Task: estimate the LAK on r2SCAN geometries result for an H atom (neighbours Ga at 1.70 Å (which has 4 O), Zn at 1.87 Å (4 O); nearest O at 2.30 and 2.39 Å) at interstitial H (charge -1; as H on metal; nearest metals Ga at 1.7 Å, Zn at 1.9 Å, Ga at 2.4 Å, Ga at 2.6 Å and Ga at 3.2 Å) in amorphous InGaZnO4 (cooled at 3 K/ps) (remark: such values missed their lab check, which had only other elements; a learned potential made the glass; usually not the lowest form at this charge).
Answer: quadrupole coupling C_Q of ²H 0.042 MHz and field-gradient asymmetry η 0.68

Q: What does LAK on r2SCAN geometries give for an H atom (of a hydroxyl; nearest O at 0.973 and 2.08 Å; its O has In at 2.07 Å (which has 6 O), In at 2.21 Å (4 O), In at 2.54 Å (7 O)) at interstitial H (charge -1; as a hydroxyl; nearest metals In at 2.4 Å, In at 2.5 Å, In at 2.8 Å, In at 2.9 Å and In at 2.9 Å) in amorphous In-Ga-Zn oxide (In:Ga:Zn = 4:1:1) (remark: such values missed their lab check, which had only other elements; a learned potential made the glass; it may ionize in a larger cell; metals trap two of the electrons, and in HSE06 such forms are almost never as stable as charge +1; includes a lasting rearrangement of the glass)?
A: The quadrupole coupling C_Q of ²H is 0.272 MHz and the field-gradient asymmetry η is 0.07.

Q: What does LAK on r2SCAN geometries give for an H atom (neighbours In at 1.90 Å (which has 5 O), In at 2.04 Å (4 O), In at 2.27 Å (5 O); nearest O at 2.54 and 2.72 Å) at an O vacancy holding two H (charge 0; as two H on metals; the missing O was bonded to 4 In; nearest metals In at 2.1 Å, In at 2.1 Å, In at 2.3 Å, In at 2.5 Å and In at 3.5 Å) in amorphous In-Zn mixed oxide with a molar In-to-Zn ratio of 1:1 (remark: such values missed their lab check, which had only other elements; a learned potential made the glass; includes a lasting rearrangement of the glass)?
A: The quadrupole coupling C_Q of ²H is 0.050 MHz and the field-gradient asymmetry η is 0.50.

Q: What does DFT (r2SCAN) give for an H atom (neighbours Zn at 1.60 Å (which has 3 O), In at 2.25 Å (4 O); nearest O at 2.44 and 2.56 Å) at interstitial H (charge -1; as H on metal; nearest metals Zn at 1.6 Å, In at 2.3 Å, In at 2.5 Å, Zn at 2.8 Å and In at 3.1 Å) in amorphous In-Zn mixed oxide with a molar In-to-Zn ratio of 1:2 (remark: such values missed their lab check, which had only other elements; a learned potential made the glass; the structure isn't a minimum in HSE06; usually not the lowest form at this charge; includes a lasting rearrangement of the glass)?
A: The quadrupole coupling C_Q of ²H is 0.047 MHz and the field-gradient asymmetry η is 0.38.